Simulation summary

With r2SCAN+rVV10, we obtain for an F atom (bonded to Si of the surface) of adsorbed atomic F on α-cristobalite SiO2(101) with 4.9 single silanols per nm² (coverage 0.61 per nm²) (remark: at best metastable, as a reacted form is lower; a bond of the surface opens) a bond length F-Si (to the surface) of 1.58 Å and a height above the adsorbate-free surface's top heavy atom of 0.6 Å.